Simulation summary

1. Hf-Nb-In compound Hf7NbIn4 in Cm, #8: r2SCAN (remark: doubtful: the cell and its end members may not have kept one structure) energy of mixing from Nb2In and Hf2In in the Cmcm structure -0.584 meV/atom